[DFT (PBEsol)] InAl4N4As (R3m): bulk modulus B = 135 GPa
[hybrid DFT (HSE06)] Nb2TiMo (Fm-3m): bulk modulus B = 187 GPa
[rev-vdW-DF2] K2SnBr4 (C2/m) (remark: doubtful: it relaxed to a cell whose proportions differ from the given one's by over 8%): bulk modulus B = 16 GPa
[DFT (PBEsol)] CaAl2Si2O8 (P-3): bulk modulus B = 101 GPa [measured: CaAl2Si2O8 (anorthite, P-1): bulk modulus = 83.4 GPa (single crystal, 298 K, pressure derivative fixed at 4, single-crystal X-ray diffraction)]
[hybrid DFT (HSE06)] Zr3In (Pmmm): bulk modulus B = 96 GPa
[DFT (PBEsol)] Ba2SnGe (Amm2): bulk modulus B = 32 GPa
[DFT (PBEsol)] K2Ba2BiSb (P-4m2), 1 + 1 superlattice: bulk modulus B = 20 GPa
[DFT (PBEsol)] Ca2ThTe2S2 (Cmmm): bulk modulus B = 39 GPa
[MACE-MPA-0 (machine-learned potential)] W2GeSi (Fm-3m): bulk modulus B = 244 GPa
[PET-OMAD-S (machine-learned potential)] Sr3Si5 (P-62m): bulk modulus B = 46 GPa
[DFT (PBEsol)] AgCuTlInSe4 (I-4): bulk modulus B = 56 GPa
[PET-OMat-S (machine-learned potential)] Na3GaI4 (I4/mmm): bulk modulus B = 16 GPa